Simulation summary

[r2SCAN+rVV10] short-circuited asymmetric capacitor of tetragonal PbTiO₃ (001) (P4mm) on SrRuO₃(001) with SrO termination, topped by Pd(001), 17 cation planes thick, ending in TiO2, cubic perovskite SrRuO3 and fcc Pd strained to fit the film, abrupt single-domain model, polarized toward the top interface, at the interface that the polarization points away from (remark: not checked against measurements): areal density of contacts from the film's Ti to the electrode's Sr = 26.6 per nm², shortest length of contacts from the film's Ti to the electrode's Sr = 3.36 Å, mean length of contacts from the film's Ti to the electrode's Sr = 3.36 Å, areal density of contacts from the film's Pb to the electrode's Sr = 6.6 per nm², shortest length of contacts from the film's Pb to the electrode's Sr = 3.97 Å, mean length of contacts from the film's Pb to the electrode's Sr = 3.97 Å
[r2SCAN+rVV10] SrVO₃(001)/PbTiO₃(001)/SrRuO₃(001) stack, listed top to bottom, with both electrodes SrO-terminated and tetragonal P4mm PbTiO₃, short-circuited, 17 cation planes thick, ending in TiO2, cubic perovskite SrRuO3 and cubic perovskite SrVO3 strained to fit the film, abrupt single-domain model, polarized away from the top interface, reached by spontaneous reversal from the opposite polarity, at the interface that the polarization points away from (remark: not checked against measurements): areal density of contacts from the film's Ti to the electrode's Sr = 26.6 per nm², shortest length of contacts from the film's Ti to the electrode's Sr = 3.38 Å, mean length of contacts from the film's Ti to the electrode's Sr = 3.38 Å, areal density of contacts from the film's Pb to the electrode's Sr = 6.6 per nm², shortest length of contacts from the film's Pb to the electrode's Sr = 4.05 Å, mean length of contacts from the film's Pb to the electrode's Sr = 4.05 Å